First-principles data

We ran HISS on the Ge interstitial near the interface between HfO2/SiO2 and Si0.75Ge0.25(001) strained to Si (2.3 Å into the amorphous SiO2 from interface 4, the lower (001) face of Si0.75Ge0.25 against SiO2, bonded to 3 O at charge +2, bonded to 1 H + 1 O + 1 Si at charge 0, Fermi level at the VBM of Si0.75Ge0.25, against Ge) (remark: one site in one model; not checked against measurements) and found that its formation energy (q = +2) is 2.37 eV and its formation energy (q = +1) is 2.33 eV. We ran PBEsol on HSE06 geometries on Hf on In's site next to Li on Zn's site in InGaZnO4 in P2/m (Ga and Zn ordered in rows, charge +1, spin 1/2, on the In site with 6 O at a mean 2.19 Å, about C1 symmetry, nucleus: Ga with 5 O at 1.86 to 2.11 Å, 1.97 Å from the atom with the most spin, the lower in isotropic coupling's size of 2 such) and found that its C_Q(⁶⁹Ga) is 15.2 MHz and its net unpaired spin inside the atomic Voronoi polyhedron is -0.006 electrons. We ran PBEsol on a single Ag adatom at a close-packed step of Al(100) (remark: the same calculation in r2SCAN+rVV10 missed its lab check on barriers) and found that its migration barrier on the upper terrace, by hopping is 0.640 eV, its migration barrier along the step bottom, by hopping is 0.408 eV, its barrier for adatom descent by rolling over the step edge, from the upper-edge site is 0.751 eV, its Ehrlich–Schwöbel barrier via hopping (saddle-point energy at the step minus that on the terrace) is 0.109 eV, its downhill exchange barrier at the step, from the upper edge is 0.616 eV and its ES barrier for descent by exchange, E_saddle(step) − E_saddle(terrace) is -0.026 eV. When an H atom (neighbours Ga at 1.57 Å (which has 4 O); nearest O at 2.38 and 2.43 Å) at an O vacancy with one H 2.1 Å away (charge -1; as H on metal; the missing O was bonded to 3 Ga; the metals nearest to the vacant site are Ga at 1.4 Å, Ga at 1.6 Å, Ga at 2.2 Å, Ga at 3.2 Å and Ga at 3.6 Å) in a-Ga2O3 is calculated with HSE06 on r²SCAN geometries (remark: such values missed their lab check, which had only other elements; a learned potential made the glass; metals trap two of the electrons), the ²H C_Q is 0.080 MHz and the asymmetry parameter of the nuclear quadrupole interaction is 0.04. We ran HSE06 on a substitutional magnesium impurity at the indium site (Mg_In) in tetragonal AlInP2 in P-4m2, #115 (remark: may be too deep; not checked against measurements) and found that its transition level ε(0/−) measured from the VBM is 0.21 eV and its transition level ε(0/−) measured down from the CBM is 2.06 eV. We ran HSE06 + one-dimensional multiphonon theory on a hydrogen interstitial defect complexed with a substitutional yttrium impurity at the zirconium site (H_i–Y_Zr) in ZrHfO4 in Pc, #7 (M_tot = 1 μ_B at q = +1, M_tot = 0 μ_B at q = 0, metastable state at q = 0) (remark: the same atoms are lower as another defect; the host also self-traps holes; from an extrapolated curve; such values missed their lab check badly, and real capture can be far faster) and found that its direct NMP hole capture cross section, 300 K, charge state 0 is 3.5e-15 cm², its direct NMP hole capture cross section, 150 K, charge state 0 is 2.3e-15 cm², its direct NMP hole capture cross section, 450 K, charge state 0 is 4.5e-15 cm², its direct multiphonon hole capture coefficient at 300 K for the defect in charge state 0 is 2.6e-08 cm³/s and its activation energy of the hole capture cross section near 300 K for charge state 0 is 0.02 eV. We ran r²SCAN ΔSCF on r²SCAN+rVV10 geometries on a P atom (in Cl2P; bonded to 2 Cl, and to Si of the surface) of reacted PCl3 (split into Cl2P (on Si) and Cl (on Si)) on (OH + H)/Si(100)-(2×1) (one pair per dimer, all OH on one side of the row) (adsorbed at an areal density of 0.85/nm²) (remark: not checked against measurements; the surface is metastable, as it has a lower form; other products may be lower) and found that its initial-state contribution to the P 2p3/2 core-level shift relative to P bonded to 3 Cl in gas-phase PCl3 is -1.57 eV. We ran LAK on r²SCAN geometries on an O atom (neighbours In at 2.10 Å (which has 5 O), In at 2.15 Å (5 O), In at 2.18 Å (4 O); 2.34 Å from the defect) at an O vacancy with one H 3.6 Å away (charge -1; as H on metal; the missing O was bonded to 2 In, 1 Ga and 1 Zn; the metals nearest to the vacant site are Zn at 1.8 Å, In at 1.8 Å, Zn at 2.5 Å, In at 2.7 Å and In at 3.5 Å) in amorphous 4:1:1 indium-gallium-zinc oxide (remark: such values missed their lab check; a learned potential made the glass; it may ionize in a larger cell; metals trap two of the electrons, and in HSE06 such forms are almost never as stable as charge +1) and found that its ¹⁷O quadrupole coupling constant (C_Q) is 5.45 MHz and its asymmetry parameter of the nuclear quadrupole interaction is 0.20. We ran ωB97M-V/C-PCM//B3LYP-D4 on HF-induced splitting of SiF3-Ge(SiH3)3 (SiGe model cluster) at its Si–Ge bond under aqueous conditions (with 3 extra explicit water molecules and 1 M etchant, via an associative route other than the lowest route identified) (remark: this method missed its lab check; ωB97M-V's barriers for Ge and SiGe are far above those from measured etch rates) and found that its overall free-energy barrier ΔG‡ (25 °C, largest climb from the reactants or any earlier minimum) is 99.1 kJ mol⁻¹. When the cleavage of the Si-C bond of Si(OH)3-CF3 by water in aqueous solution, with Si(OH)3-CF3 as a cluster model of a low-k film as made or after a plasma (associative reaction in pure water with 3 more waters included explicitly, alternative to the lowest route found) is calculated with ωB97M-V/C-PCM//B3LYP-D4 (remark: this method missed its lab check), the overall free-energy barrier ΔG‡ (25 °C, largest climb from the reactants or any earlier minimum) is 102.0 kJ mol⁻¹. When an O vacancy with added 2 H near the interface of SiO2 on Si(001) (model 3) (5.6 Å into the amorphous SiO2 from interface 1) is calculated with TASK (remark: one site in one model; a metastable level in HSE06; the passivant doesn't stay bonded at the defect; includes a wider rearrangement of the stack; its rebonding leaves an atom further out short of a bond; the defect moves or rebonds away from this site; the same calculation in HSE06 missed its lab check), the (+4/+3) charge transition level above the Si VBM is 0.29 eV. We ran ωB97X-D3(BJ) on the product complex of the gas-phase reaction Mo((CH3)3CN)2(N(CH3)2)2 + SiH3OH → Mo((CH3)3CN)2(N(CH3)2)(OSiH3) + HN(CH3)2 (singlet; second reactant: a molecular model of a lone silanol, in its smallest model; surface modeled: silica) and found that its hydrogen–nitrogen distance for the bond that the reaction forms is 1.01 Å and its MBO of the H–N bond that forms in the reaction is 0.93. When the ligand transfer F* + B(CH3)3 → CH3* + BF(CH3)2, which hands CH3 to a top Al atom (originally bonded to 6 F) on α-AlF3(01-12) at its sixfold site (1.92 nm² cell) is calculated with HSE06-D3(BJ)//r²SCAN+rVV10 (remark: r2SCAN+rVV10 missed its lab check on barriers; a higher saddle may lie on the way; the saddle may be that of another motion), the activation barrier relative to the adsorbed state is 0.97 eV, the transition-state energy vs. reactants at infinite separation is 0.35 eV and the reverse activation energy from the adsorbed products is 1.06 eV. When an O atom (bonded to 1 In and 2 Ga; 3.24 Å from the defect) at interstitial H (charge +1; as a hydroxyl; nearest metals Ga at 2.5 Å, Zn at 2.6 Å, Zn at 2.8 Å, In at 2.9 Å and In at 2.9 Å) in amorphous 2:3:1 indium-gallium-zinc oxide is calculated with r2SCAN (remark: such values missed their lab check; a learned potential made the glass), the ¹⁷O quadrupole coupling constant (C_Q) is 5.88 MHz and the asymmetry parameter of the nuclear quadrupole interaction is 0.18. We ran rev-vdW-DF2//r²SCAN+rVV10 on the reaction In(CH3CN)* + CH3CN(g) → In(CH3CN)2* at a top In atom (originally bonded to 6 F) on InF3(01-12) facet (periodic surface cell, 1.17 nm² in area) (remark: not checked against measurements; a state may be metastable) and found that its reaction energy of ligand uptake is 0.00 eV. When dangling bond on a silicon atom with two Si and one O nearest neighbors, in the vicinity of the HfO2/Si(001) interface (0.6 Å into the Si from interface 2, the lower (001) face of Si against HfO2, total charge -1, reaction: Si-H → H in one of that atom's back bonds) is calculated with HSE06 (remark: one path at one site in one model; a carrier stays in the bands, so the reacting atoms have another charge; this method missed its lab check), the E_a,fwd is 2.10 eV, the reverse energy barrier is 0.11 eV and the reaction energy (negative = exothermic) is 1.98 eV. We ran RPBE on Sn solute at the hcp Ru (21-31) twin boundary (1.07 solute atoms/nm²) (remark: the same calculation in r2SCAN missed its lab check) and found that its solute segregation energy from its most stable site in bulk Ru to the most favourable segregation site (negative for exothermic segregation) is -1.13 eV. We ran PBE0-D3(BJ)/SMD//B3LYP-D4 on the aqueous cleavage of the Si-O bond of Si(NH2)2(OH)-OSiH3 (a cluster model of silicon oxynitride) by H2F3⁻ (3 further explicit waters, etchant at 1 mol/L, associative path) (remark: this method missed its lab check) and found that its Gibbs free energy of the third intermediate (adduct) relative to the separated reactants at 25 °C is -81.4 kJ mol⁻¹, its TS4 Gibbs energy ΔG referenced to the separate reactants at 25 °C (Si–O bond rupture) is 5.6 kJ mol⁻¹ and its product-complex free energy at 25 °C, referenced to the free reactants is -59.8 kJ mol⁻¹. We ran HSE06 on r²SCAN geometries on an In atom (bonded to 6 O at 2.10 to 2.24 Å) in amorphous 3:2:1 indium-gallium-zinc oxide (melt-quench model no. 4, without defects) (remark: such values missed their lab check, which had only other elements; a learned potential made the glass) and found that its QCC C_Q for In-115 is 179 MHz. When interstitial hydrogen near the interface of a HfO2 layer on In-terminated InAs(001) (2.1 Å into the InAs from interface 1, the upper cation-terminated (001) face of InAs against HfO2, bonded to 1 As at charge +1, bonded to 1 In at charge -1) is calculated with HSE06 (remark: one site in one model; one charge is only metastable; this method missed its lab check), the (+1/-1) charge transition level above the a-HfO2 VBM is 3.51 eV, the E_C − E_t (+1/-1, a-HfO2) is 2.04 eV, the (0/-1) charge transition level above the VBM of InAs is 0.87 eV, the trap depth below the InAs conduction band edge, 0/-1 transition is -0.63 eV, the (0/-1) charge transition level above the a-HfO2 VBM is 3.36 eV and the E_C − E_t (0/-1, a-HfO2) is 2.20 eV. We ran r²SCAN + transition-state theory with a kT/h prefactor on a near-interface Si dangling bond with three O back-bonds at SiO2/Si-strained Si0.5Ge0.5(001) (3.6 Å into the amorphous SiO2 from interface 2, total charge 0, reaction: Si-H + HF → Si-F + H2) (remark: one path at one site in one model; the reactants have a lower arrangement; not checked against measurements) and found that its log10 of the ZPE-corrected forward rate constant in s⁻¹ at 125 °C is 0.0 and its log10 of the ZPE-corrected forward rate constant in s⁻¹ at 400 °C is 5.5. We ran HSE06 on r²SCAN geometries on an H on metal at an O vacancy holding one H (charge +1) in a-InGaO (In:Ga = 1:2) (remark: such values missed their lab check, which had only other elements; a learned potential made the glass; some sites aren't minima in HSE06; some sites include a lasting rearrangement of the glass) and found that its mean abs(C_Q) for ²H over 24 sites is 0.071 MHz, its magnitude of the ²H NQCC C_Q, lowest of 24 sites is 0.041 MHz, its max abs(C_Q) for ²H over 24 sites is 0.100 MHz, its 1σ scatter of absolute ²H C_Q values over 24 sites is 0.016 MHz, its ²H quadrupole coupling constant magnitude C_Q averaged over the 5 sites where the ²H bonds to 1 Ga is 0.077 MHz and its ²H quadrupole coupling constant magnitude C_Q averaged over the 6 sites where the ²H bonds to 2 Ga is 0.072 MHz. We ran RPBE on r²SCAN geometries on Mn on Mo's site in Mo3Al in Pm-3n (rich limits set by the pure elements or spontaneous vacancies, ignoring other compounds) (remark: not checked against measurements) and found that its defect formation energy of dissolved Mn, Mo-rich chemical potentials, bulk Mn reference is 0.56 eV and its defect formation energy of dissolved Mn, Al-rich chemical potentials, bulk Mn reference is 0.25 eV. When a free-standing 1.09 nm thick (110) film of cubic TaN in Fm-3m, #225 (number of atomic layers N = 7) is calculated with r2SCAN (remark: this method missed its lab check on elements' work functions; magnetic here, unlike the bulk, perhaps spuriously), the workfunction ϕ is 4.24 eV. When the etch step (*O)3SiF + HF(g) + NH3(g) → (*O)2SiF2 + *OH + NH3(g) (HF breaking the Si-O back bond, with NH3 as the proton's relay) on hydroxylated (101) surface of α-cristobalite SiO2 with 4.9 single silanol groups nm⁻² (periodic surface cell, 1.63 nm² in area) is calculated with rev-vdW-DF2//r²SCAN+rVV10 (remark: not checked against measurements; a better way to the gas may need less), the product desorption energy is 0.61 eV. When In2O3 in Ia-3 (bixbyite-type structure, in shear on (011) along [11-1], other stresses relaxed) is calculated with PBEsol (remark: the same calculation in r2SCAN missed its lab check; earlier instabilities weren't tested), the ideal shear strength (first maximum of the true stress) is 11.9 GPa. We ran rev-vdW-DF2 on the Ti(0001) slab with a single Ni-for-Ti substitution at 2.2 Å depth (remark: magnetic, but relaxed without spin) and found that its height of Ni relative to the top atomic plane of the clean surface is -2.36 Å, its off-site relaxation distance of nickel is 0.20 Å, its closest nickel–titanium contact distance is 2.46 Å, its Bader effective charge of Ni is -1.62 e and its largest shift in a host atom's position is 0.51 Å. We ran optB88-vdW//rev-vdW-DF2 on the reaction Al(CH3CH(CH2)CH3)(Me-amd)* → Al(CH3CH(CH2)CH3)* + Me-amd* on Al/Cu-terminated θ-CuAl2(101) (Me-amd: N,N'-dimethylacetamidinate) (remark: this method puts whole depositions too far uphill) and found that its energy change of the surface reaction, each species adsorbed on its own is 0.36 eV. When an extra N atom in amorphous Ta75Si25 (in one cell, at the highest saddle of the easiest endless path, with nearby atoms Ta 1.93, Ta 1.95, Ta 2.03, Ta 2.38 Å away, without zero-point energy) is calculated with PBEsol on rescaled r²SCAN geometries (remark: not checked against measurements; for H in metallic glasses such barriers are mostly above the measured ones; a learned potential made the glass), the permeability activation energy E_Φ per atom referenced to N2(g) is -0.34 eV and the diffusion energy barrier is 2.64 eV. When trigonal SnS2 in P-3m1, #164 (1T, uniaxial stress, tensile along [10-10], other stress components fully relaxed) is calculated with r²SCAN+rVV10 (remark: past the first instability in r2SCAN+rVV10), the Sn-S bond length (most elongated bond of this type) under a tensile strain of 15% is 2.867 Å, the Sn-S bond length (most elongated bond of this type) under a tensile strain of 17.5% is 2.933 Å, the Sn-S bond length (most elongated bond of this type) under a tensile strain of 18.8% is 2.967 Å and the Sn-S bond length (most elongated bond of this type) under a tensile strain of 20% is 3.004 Å. When F trapped at a vacancy of Co in cubic CoSi2 in Fm-3m, #225 (F coordinated by 2 Si) is calculated with r2SCAN, the net Bader charge of fluorine is -0.98 e and the Bader atomic volume of fluorine is 10.5 Å^3. We ran r2SCAN on interstitial Ge in amorphous Ti42Si8N50 (seeded in the largest open-volume sites and relaxed, site-averaged) (remark: a learned potential made the glass) and found that its Bader partial charge of germanium at the transition state of the lowest-activation-energy hop is -0.30 e, its Bader volume of Ge at the transition state of the easiest hop is 20.8 Å^3, its Ge magmom at the transition state of the easiest hop is 0 Bohr magnetons and its nearest-neighbour distance of Ge at the saddle point of the lowest-barrier hop is 2.14 Å.